W2ReS6 (space group Cm) was studied in optB88-vdW, where its average volume per atom equals 18.1 A^3/atom.